DFT results

[DFT-r2SCAN] Nb₃Ge₂ [#127], neutral Nb-on-Ge antisite, 30-atom cell, Ge-rich growth conditions: formation energy = 3.6 eV
[DFT-HSE06] BaCaZnIn [#216], neutral Ba-on-Ca antisite, pure-element reservoirs, 32-atom supercell (remark: doubtful: it includes the strain energy of another functional's geometry): formation energy = 0.3 eV
[DFT-HSE06] ordered In₀.₂₅Ga₀.₂₅Al₀.₅Sb [#38], neutral Cu at an interstitial site, pure-element reservoirs, 32-atom supercell (remark: doubtful: it includes the strain energy of another functional's geometry): formation energy = 1.6 eV
[DFT-HSE06] Sc₁₂TiIn₃ [#123], neutral Ti-on-Sc antisite (site 3 of 5), pure-element reservoirs, 32-atom supercell (remark: doubtful: it includes the strain energy of another functional's geometry): formation energy = 0.7 eV
[DFT-PBEsol] FeCo₂PtN [#123], neutral H at an interstitial site, pure-element reservoirs, 30-atom supercell: formation energy = 0.0 eV
[DFT-r2SCAN] Ca₂LaFeO₆ [#148], neutral O vacancy, pure-element reservoirs, 40-atom supercell (remark: not the ground state): formation energy = 1.9 eV
[DFT-PBEsol] AgCuAl₃ [#107], neutral Ag vacancy, pure-element reservoirs, 45-atom supercell: formation energy = 0.5 eV
[MACE-MPA-0 (machine-learned potential)] CaFe₂Al₃ [#63], neutral Al vacancy (8-fold site), pure-element reservoirs, 24-atom supercell: formation energy = 2.0 eV